Computed values

Compound, Space group, Case, Theory, Result
Al2 Be1 O6 Si1, "Pnma, #62", temperature: 600, r2SCAN, "r2SCAN-BTE phonon thermal conductivity at 600 K, maximised over all directions 9.76 W m-1 K-1; direction-averaged phonon thermal conductivity of the isotopically pure crystal at 600 K from the Boltzmann transport equation with r2SCAN 8.46 W m-1 K-1; τ_4ph⁻¹/τ_tot⁻¹ for heat-carrying modes (r2SCAN-BTE, T = 600 K) 7.0 %; phonon mean free path at 50% cumulative lattice thermal conductivity at 600 K (BTE, r2SCAN) 12.8 nm; BTE-calculated LTC along the a axis at 600 K using r2SCAN 9.76 W m-1 K-1; lattice contribution to the thermal conductivity along b at 600 K (Boltzmann transport, r2SCAN meta-GGA) 7.98 W m-1 K-1"
MgAs2Te2Se2, R-3m, "temperature: 300, bands: hse06, carriers: electrons, doping: 19", "AMSET without the carriers' screening of phonons (r2SCAN's bands fitted to HSE06's, with spin-orbit coupling)", "AMSET electron drift mobility at T = 300 K 148 cm²/(V s); AMSET electron mobility along the second-best axis at 300 K 166 cm²/(V s); relative contribution of polar optical phonons to electron scattering in the pure crystal at 300 K 95 %; intrinsic electron–polar-phonon scattering rate at 300 K 44.7 per ps; μ_n from AMSET at 300 K and 10¹⁹ electrons/cm³ 133 cm²/(V s); σ (AMSET, n_e = 10¹⁹ cm⁻³, T = 300 K) 213 S/cm"
Cd2 Mg6 S7 Se1, "P3m1, #156", (11-20) face, r2SCAN, γ_surf 0.54 J m-2
O6 Sc2 W1, "P42/mnm, #136", -, r2SCAN, shear modulus μ 94 GPa; Young's modulus of elasticity 244 GPa